Simulation summary

Al3Ti (I4/mmm), Ar_i, most stable site, Ar takes a site of Al and pushes that atom out, Ar next to 4 Ti and 8 Al, host Al displaced off the lattice sites by r²SCAN => vibrational energy ħω of Ar in the fixed host (lowest of three modes) 16 meV, vibrational energy ħω of Ar in the fixed host (middle of three modes) 17 meV, vibrational energy ħω of Ar in the fixed host (highest of three modes) 26 meV
AlCo (Pm-3m), argon trapped by the aluminum vacancy, Ar next to 8 Co and 6 Al by r²SCAN (remark: run without spin, though r2SCAN would give the crystal moments) => vibrational energy ħω of Ar in the fixed host (lowest of three modes) 24 meV, vibrational energy ħω of Ar in the fixed host (middle of three modes) 24 meV, vibrational energy ħω of Ar in the fixed host (highest of three modes) 24 meV